## (111)-oriented orthorhombic ZrP2S7 surface in Fddd, top layer 2 S, then S, P and 2 S, from the bulk band edges
r2SCAN+rVV10 results
electron affinity: 4.54 eV

## (011)-oriented orthorhombic lithium thiocyanate surface in Pnma, top layer S, then Li, from the bulk band edges
hybrid DFT (HSE06) results
electron affinity: 1.80 eV

## (001)-oriented monoclinic Ba5Cd2Sb4O2 surface in C2/m, top layer Ba, then O, from the bulk band edges
r2SCAN+rVV10 results
electron affinity: 1.91 eV

## (011)-oriented triclinic Na2ZrGe2O7 surface in P-1, top layer O, then Zr, from the bulk band edges
DFT (r2SCAN) results
electron affinity: 1.57 eV

## MnPS3 in C2/m, (001) surface, ending in 3 S over P, from the bulk band edges
hybrid DFT (HSE06) results
electron affinity: 3.73 eV

## (100)-oriented B3 magnesium sulfide surface, top layer a half layer of Mg, then S, from the bulk band edges
hybrid DFT (HSE06) results
electron affinity: 1.62 eV

## (101)-oriented tetragonal SCBO surface in I-42m, top layer O, then Cu, from the bulk band edges
hybrid DFT (HSE06) results
electron affinity: 2.47 eV

## CuGaGeTe4 in I-4, (001) surface, ending in Ga over 2 Te, from the bulk band edges
r2SCAN+rVV10 results
electron affinity: 4.48 eV

## (001)-oriented orthorhombic BaTb2S4 surface in Pnma, top layer S, then BaS, from the bulk band edges
r2SCAN+rVV10 results
remark: 4f levels left out
electron affinity: 3.84 eV

## CdGeN2 in Pna21, (110) surface, ending in CdN over Cd, from the bulk band edges
hybrid DFT (HSE06) results
electron affinity: 3.57 eV

## HgZnTe2 in Pmc21, (010) surface, ending in Te over Zn, from the bulk band edges
r2SCAN+rVV10 results
electron affinity: 4.62 eV

## (001)-oriented triclinic K2PdS8O26 surface in P-1, top layer O, then O and K, from the bulk band edges
DFT (r2SCAN) results
electron affinity: 4.81 eV